Computed values

1. Cu2TiCl6 [R3]: rev-vdW-DF2 V/N 22 Å^3/atom